Simulation summary

The band of the up-and-down vibration of H bonded to three Mo (mixed with the in-plane vibration of H bonded to three Mo; one mode per cell) at the reacting site before the step F* + H* → HF (earlier: HF dissociates at a bond to H) on bare Mo(110) (1.1 nm² cell) was studied in rev-vdW-DF2 (remark: not checked against measurements), where its I_IR per cell (E ⊥ surface) equals 0.8 km/mol.
The band of the antisymmetric C-H stretch of CH3 bonded to Si (the higher in wavenumber of 2 such; 3 modes per cell) at the reacting site after the step SiMe3(NMe2) → SiMe3* + NMe2* on bare α-Al2O3(0001) (1.4 nm² cell) was studied in rev-vdW-DF2 (remark: not checked against measurements; the product may have lower forms), where its I_IR per cell (E ⊥ surface) equals 0.3 km/mol.
Within hybrid DFT (HSE06), a substitutional Zr impurity in diamond (carbon) (chemical potentials referenced to the elemental phases) (remark: not converged with the cell's size; a hybrid suits this metal reservoir poorly; not checked against measurements) is found to have a formation energy ΔE_f with the Fermi level at the center of the bandgap of 13.41 eV, a lowest-formation-energy charge state at midgap of 0.00 e, an energy of formation for net charge +1 with the electron chemical potential at the VBM of 12.94 eV, an energy of formation for net charge 0 with the electron chemical potential at the VBM of 13.41 eV and an energy of formation for net charge -1 with the electron chemical potential at the VBM of 18.20 eV.
Within r2SCAN-D4//ωB97X-D3(BJ), the homogeneous gas reaction SiH2Cl2 + CF3 → SiHCl2 + CHF3 (abstraction route) (remark: the same calculation in ωB97M-V missed its lab check on activation energies) is found to have an activation enthalpy at 298 K relative to the separated reactants on the doublet surface of 6.5 kJ/mol.